First-principles data

Calculations on LaSBr [P2₁/c, #14] with vdW-DF3-opt2 yield a formation enthalpy of -2.2 eV atom⁻¹.